Simulation summary

* CoAl2 (Fddd): a learned potential, on a structure that the potential relaxed and DFT didn't volume of the MLFF-optimized structure without DFT optimization 13.80 Å^3/atom, ΔE<sub>f</sub> with both energy and relaxation from an ML potential instead of DFT -0.403 eV/atom, energy relative to competing phases from a machine-learning potential, on a geometry optimized with the potential but not with DFT 74 meV/atom
* LaMo6As2S6 (R-3): a learned potential, on a structure that the potential relaxed and DFT didn't volume of the MLFF-optimized structure without DFT optimization 18.50 Å^3/atom, ΔE<sub>f</sub> with both energy and relaxation from an ML potential instead of DFT -0.769 eV/atom, energy relative to competing phases from a machine-learning potential, on a geometry optimized with the potential but not with DFT 187 meV/atom
* Li<sub>5</sub>DyS<sub>4</sub> (R3m): a learned potential, on a structure that the potential relaxed and DFT didn't volume of the MLFF-optimized structure without DFT optimization 17.94 Å^3/atom, ΔE<sub>f</sub> with both energy and relaxation from an ML potential instead of DFT -1.738 eV/atom, energy relative to competing phases from a machine-learning potential, on a geometry optimized with the potential but not with DFT 45 meV/atom
* Nb2TcSi (Ama2): a learned potential, on a structure that the potential relaxed and DFT didn't volume of the MLFF-optimized structure without DFT optimization 15.23 Å^3/atom, ΔE<sub>f</sub> with both energy and relaxation from an ML potential instead of DFT -0.502 eV/atom, energy relative to competing phases from a machine-learning potential, on a geometry optimized with the potential but not with DFT 106 meV/atom
* MnAs<sub>2</sub>Se<sub>4</sub> (C2/m): a learned potential, on a structure that the potential relaxed and DFT didn't volume of the MLFF-optimized structure without DFT optimization 23.87 Å^3/atom, ΔE<sub>f</sub> with both energy and relaxation from an ML potential instead of DFT -0.298 eV/atom, energy relative to competing phases from a machine-learning potential, on a geometry optimized with the potential but not with DFT 75 meV/atom
* Li<sub>3</sub>SrSiN<sub>3</sub> (C2/m): a learned potential, on a structure that the potential relaxed and DFT didn't volume of the MLFF-optimized structure without DFT optimization 11.00 Å^3/atom, ΔE<sub>f</sub> with both energy and relaxation from an ML potential instead of DFT -0.927 eV/atom, energy relative to competing phases from a machine-learning potential, on a geometry optimized with the potential but not with DFT 55 meV/atom
* LaB<sub>2</sub>N<sub>3</sub> (I-42d): a learned potential, on a structure that the potential relaxed and DFT didn't volume of the MLFF-optimized structure without DFT optimization 11.25 Å^3/atom, ΔE<sub>f</sub> with both energy and relaxation from an ML potential instead of DFT -1.201 eV/atom, energy relative to competing phases from a machine-learning potential, on a geometry optimized with the potential but not with DFT 234 meV/atom
* NaLi<sub>2</sub>BiF<sub>6</sub> (Pmn2<sub>1</sub>): a learned potential, on a structure that the potential relaxed and DFT didn't volume of the MLFF-optimized structure without DFT optimization 11.01 Å^3/atom, ΔE<sub>f</sub> with both energy and relaxation from an ML potential instead of DFT -2.796 eV/atom, energy relative to competing phases from a machine-learning potential, on a geometry optimized with the potential but not with DFT 51 meV/atom
* Ru2GeSi (P21): a learned potential, on a structure that the potential relaxed and DFT didn't volume of the MLFF-optimized structure without DFT optimization 13.49 Å^3/atom, ΔE<sub>f</sub> with both energy and relaxation from an ML potential instead of DFT -0.481 eV/atom, energy relative to competing phases from a machine-learning potential, on a geometry optimized with the potential but not with DFT 13 meV/atom
* Tm<sub>5</sub>Al<sub>3</sub> (I4/mcm): a learned potential, on a structure that the potential relaxed and DFT didn't volume of the MLFF-optimized structure without DFT optimization 24.52 Å^3/atom, ΔE<sub>f</sub> with both energy and relaxation from an ML potential instead of DFT -0.328 eV/atom, energy relative to competing phases from a machine-learning potential, on a geometry optimized with the potential but not with DFT 17 meV/atom
* LiNiBi (P6<sub>3</sub>/mmc): a learned potential, on a structure that the potential relaxed and DFT didn't volume of the MLFF-optimized structure without DFT optimization 16.90 Å^3/atom, ΔE<sub>f</sub> with both energy and relaxation from an ML potential instead of DFT -0.220 eV/atom, energy relative to competing phases from a machine-learning potential, on a geometry optimized with the potential but not with DFT 77 meV/atom
* BiRhSe<sub>3</sub> (R3c): a learned potential, on a structure that the potential relaxed and DFT didn't volume of the MLFF-optimized structure without DFT optimization 22.52 Å^3/atom, ΔE<sub>f</sub> with both energy and relaxation from an ML potential instead of DFT -0.267 eV/atom, energy relative to competing phases from a machine-learning potential, on a geometry optimized with the potential but not with DFT 168 meV/atom
* Rb2Li8Be2O7 (Cm): a learned potential, on a structure that the potential relaxed and DFT didn't volume of the MLFF-optimized structure without DFT optimization 10.43 Å^3/atom, ΔE<sub>f</sub> with both energy and relaxation from an ML potential instead of DFT -2.138 eV/atom, energy relative to competing phases from a machine-learning potential, on a geometry optimized with the potential but not with DFT 63 meV/atom
* VMoO5 (P4/n): a learned potential, on a structure that the potential relaxed and DFT didn't volume of the MLFF-optimized structure without DFT optimization 12.96 Å^3/atom, ΔE<sub>f</sub> with both energy and relaxation from an ML potential instead of DFT -2.165 eV/atom, energy relative to competing phases from a machine-learning potential, on a geometry optimized with the potential but not with DFT 30 meV/atom
* Fe<sub>4</sub>SbS<sub>3</sub> (P4mm): a learned potential, on a structure that the potential relaxed and DFT didn't volume of the MLFF-optimized structure without DFT optimization 17.99 Å^3/atom, ΔE<sub>f</sub> with both energy and relaxation from an ML potential instead of DFT -0.250 eV/atom, energy relative to competing phases from a machine-learning potential, on a geometry optimized with the potential but not with DFT 142 meV/atom
* PrAlC (Cmcm): a learned potential, on a structure that the potential relaxed and DFT didn't volume of the MLFF-optimized structure without DFT optimization 19.28 Å^3/atom, ΔE<sub>f</sub> with both energy and relaxation from an ML potential instead of DFT -0.201 eV/atom, energy relative to competing phases from a machine-learning potential, on a geometry optimized with the potential but not with DFT 213 meV/atom
* RbMnF5 (Pmmn): a learned potential, on a structure that the potential relaxed and DFT didn't volume of the MLFF-optimized structure without DFT optimization 14.14 Å^3/atom, ΔE<sub>f</sub> with both energy and relaxation from an ML potential instead of DFT -2.620 eV/atom, energy relative to competing phases from a machine-learning potential, on a geometry optimized with the potential but not with DFT 72 meV/atom
* Ba<sub>3</sub>ZnMn<sub>2</sub>S<sub>6</sub> (C2): a learned potential, on a structure that the potential relaxed and DFT didn't volume of the MLFF-optimized structure without DFT optimization 27.77 Å^3/atom, ΔE<sub>f</sub> with both energy and relaxation from an ML potential instead of DFT -1.719 eV/atom, energy relative to competing phases from a machine-learning potential, on a geometry optimized with the potential but not with DFT 81 meV/atom
* Sc3CNHCl (P2/m): a learned potential, on a structure that the potential relaxed and DFT didn't volume of the MLFF-optimized structure without DFT optimization 13.25 Å^3/atom, ΔE<sub>f</sub> with both energy and relaxation from an ML potential instead of DFT -1.483 eV/atom, energy relative to competing phases from a machine-learning potential, on a geometry optimized with the potential but not with DFT 33 meV/atom
* NaOsB2O6 (Pmn21): a learned potential, on a structure that the potential relaxed and DFT didn't volume of the MLFF-optimized structure without DFT optimization 12.11 Å^3/atom, ΔE<sub>f</sub> with both energy and relaxation from an ML potential instead of DFT -1.965 eV/atom, energy relative to competing phases from a machine-learning potential, on a geometry optimized with the potential but not with DFT 96 meV/atom
* CaY<sub>2</sub>ZrO<sub>6</sub> (R3): a learned potential, on a structure that the potential relaxed and DFT didn't volume of the MLFF-optimized structure without DFT optimization 13.82 Å^3/atom, ΔE<sub>f</sub> with both energy and relaxation from an ML potential instead of DFT -3.779 eV/atom, energy relative to competing phases from a machine-learning potential, on a geometry optimized with the potential but not with DFT 50 meV/atom
* Li<sub>5</sub>Mn<sub>6</sub>O<sub>14</sub> (P6<sub>3</sub>): a learned potential, on a structure that the potential relaxed and DFT didn't volume of the MLFF-optimized structure without DFT optimization 9.80 Å^3/atom, ΔE<sub>f</sub> with both energy and relaxation from an ML potential instead of DFT -2.002 eV/atom, energy relative to competing phases from a machine-learning potential, on a geometry optimized with the potential but not with DFT 111 meV/atom
* Li<sub>2</sub>NiSi<sub>2</sub> (R-3m): a learned potential, on a structure that the potential relaxed and DFT didn't volume of the MLFF-optimized structure without DFT optimization 11.70 Å^3/atom, ΔE<sub>f</sub> with both energy and relaxation from an ML potential instead of DFT -0.284 eV/atom, energy relative to competing phases from a machine-learning potential, on a geometry optimized with the potential but not with DFT 73 meV/atom
* LiGeSi (P6<sub>3</sub>mc): a learned potential, on a structure that the potential relaxed and DFT didn't volume of the MLFF-optimized structure without DFT optimization 15.98 Å^3/atom, ΔE<sub>f</sub> with both energy and relaxation from an ML potential instead of DFT -0.020 eV/atom, energy relative to competing phases from a machine-learning potential, on a geometry optimized with the potential but not with DFT 171 meV/atom
* Ti<sub>2</sub>Rh<sub>4</sub>GaSb (P4/mmm): a learned potential, on a structure that the potential relaxed and DFT didn't volume of the MLFF-optimized structure without DFT optimization 14.64 Å^3/atom, ΔE<sub>f</sub> with both energy and relaxation from an ML potential instead of DFT -0.832 eV/atom, energy relative to competing phases from a machine-learning potential, on a geometry optimized with the potential but not with DFT 27 meV/atom
* Na2LiNiSbO5 (P-1): a learned potential, on a structure that the potential relaxed and DFT didn't volume of the MLFF-optimized structure without DFT optimization 10.50 Å^3/atom, ΔE<sub>f</sub> with both energy and relaxation from an ML potential instead of DFT -1.846 eV/atom, energy relative to competing phases from a machine-learning potential, on a geometry optimized with the potential but not with DFT 24 meV/atom
* Y<sub>2</sub>BeB<sub>2</sub>O<sub>7</sub> (P-42<sub>1</sub>m): a learned potential, on a structure that the potential relaxed and DFT didn't volume of the MLFF-optimized structure without DFT optimization 9.56 Å^3/atom, ΔE<sub>f</sub> with both energy and relaxation from an ML potential instead of DFT -3.438 eV/atom, energy relative to competing phases from a machine-learning potential, on a geometry optimized with the potential but not with DFT 17 meV/atom
* BeB<sub>2</sub>C<sub>2</sub> (Pnma): a learned potential, on a structure that the potential relaxed and DFT didn't volume of the MLFF-optimized structure without DFT optimization 8.67 Å^3/atom, ΔE<sub>f</sub> with both energy and relaxation from an ML potential instead of DFT -0.042 eV/atom, energy relative to competing phases from a machine-learning potential, on a geometry optimized with the potential but not with DFT 134 meV/atom
* SeI2O6 (C2/c): a learned potential, on a structure that the potential relaxed and DFT didn't volume of the MLFF-optimized structure without DFT optimization 16.48 Å^3/atom, ΔE<sub>f</sub> with both energy and relaxation from an ML potential instead of DFT -0.388 eV/atom, energy relative to competing phases from a machine-learning potential, on a geometry optimized with the potential but not with DFT 38 meV/atom
* LiTmTe<sub>2</sub>O<sub>6</sub> (R3): a learned potential, on a structure that the potential relaxed and DFT didn't volume of the MLFF-optimized structure without DFT optimization 16.05 Å^3/atom, ΔE<sub>f</sub> with both energy and relaxation from an ML potential instead of DFT -2.054 eV/atom, energy relative to competing phases from a machine-learning potential, on a geometry optimized with the potential but not with DFT 79 meV/atom
* Li<sub>3</sub>BiO<sub>4</sub> (Cmmm): a learned potential, on a structure that the potential relaxed and DFT didn't volume of the MLFF-optimized structure without DFT optimization 9.99 Å^3/atom, ΔE<sub>f</sub> with both energy and relaxation from an ML potential instead of DFT -1.670 eV/atom, energy relative to competing phases from a machine-learning potential, on a geometry optimized with the potential but not with DFT 42 meV/atom
* CsKMoO<sub>4</sub> (Cc): a learned potential, on a structure that the potential relaxed and DFT didn't volume of the MLFF-optimized structure without DFT optimization 24.64 Å^3/atom, ΔE<sub>f</sub> with both energy and relaxation from an ML potential instead of DFT -2.150 eV/atom, energy relative to competing phases from a machine-learning potential, on a geometry optimized with the potential but not with DFT 95 meV/atom